compound  case  theory  remark  As 3d binding energy shift with respect to the pristine bulk [eV]  initial-state As 3d binding-energy shift with respect to the pristine crystal [eV]  final-state term of the As 3d CLS (referenced to the defect-free bulk) [eV]
ZB gallium(III) arsenide  complex formed by antisite As on the Ga sublattice and B at the Ga position, charge 0, atom: As with 4 As at 2.53 to 2.67 Å, part of the defect  r2SCAN ΔSCF  such values missed their lab check; one k-point can split like atoms by about 0.3 eV  0.82  0.94  -0.12